wurtzite ZnO, Ag_Zn–V_Zn complex, total magnetization (μB): 1 for q = 0, 0 for q = -1 / DFT-r2SCAN (remark: depends on the cell's size; such values missed their lab check) / FWHM at 0 K of the luminescence from electron capture by a centre of charge 0 0.29 eV
Ga-Zn-O in the amorphous phase (Ga:Zn at. ratio 1:2), O atom (bonded to 2 Ga and 1 Zn; 2.29 Å from the defect) at an O vacancy (charge +2; the missing O was bonded to 3 Zn; nearest metals Zn at 1.8 Å, Zn at 1.9 Å, Ga at 3.0 Å, Ga at 3.1 Å and Ga at 3.2 Å) / HSE06 on r2SCAN geometries (remark: such values missed their lab check; a learned potential made the glass; includes a lasting rearrangement of the glass) / ¹⁷O quadrupolar coupling constant C_Q 5.03 MHz
Ga-Zn-O in the amorphous phase (Ga:Zn at. ratio 1:5), Zn atom (bonded to 4 O; 3.94 Å from the defect) at an O vacancy (charge 0; the missing O was bonded to 1 Ga and 3 Zn; nearest metals Zn at 1.4 Å, Zn at 1.8 Å, Zn at 1.9 Å, Ga at 3.0 Å and Zn at 3.4 Å) / DFT-r2SCAN (remark: not checked against measurements; a learned potential made the glass; includes a lasting rearrangement of the glass; with the core hole its sign may differ) / Zn 1s BE shift (initial state only) vs. mean Zn BE of the defect-free film 0.15 eV / defect-induced initial-state shift in the Zn 1s binding energy of the same atom -0.15 eV
cubic In₂O₃, Mg_In–N_O complex, C1-symmetric defect with net charge +2 / PBEsol at r2SCAN's lattice / N–O bond length at the defect 1.262 Å / average Mg–O bond length over 3 bonds to the defect Mg 2.018 Å